Simulation summary

Formula; Space group; Theory; Density by the RPA [g/cm³]
La2CdO4; C2/m; derived from the RPA on the volume (on PBEsol's orbitals); 6.13